Task: estimate the DFT-PBEsol result for orthorhombic ordered Sc0.2In0.6Al0.2N in Imm2, no. 44 (remark: doubtful).
Answer: static dielectric constant κ 13